Simulation summary

formula	case	theory	remark	log10 uptake rate on W(110) minus log10 uptake rate on SiO<sub>2</sub> at 250 °C	log10 uptake rate on W(110) minus log10 uptake rate on SiO<sub>2</sub> at 400 °C	log10 uptake rate on W(110) minus log10 uptake rate on SiO<sub>2</sub> at 550 °C
bare W(110) versus amorphous SiO2 with 4.1 OH per nm²	initial uptake of TaCl5 after the inhibitor aniline (100 Pa; a layer with a one-molecule gap in each cell wherever it stays), precursor at 10 Pa	transition-state theory on r²SCAN+rVV10 (no better than guessing on published processes)	this method missed its lab check on sticking probabilities; first steps on ideal surfaces, not a film's selectivity; one patch of a glass that a learned potential made; the slab has a lower form; this approach missed its lab check on selectivity; uptake on W(110) may be too high	0.0	0.2	0.4